DFT results

According to r2SCAN+rVV10, In5SnBi2 (Pbam) has a resistivity times mean free path along worst axis of 14.6 ×10⁻¹⁶ Ω m².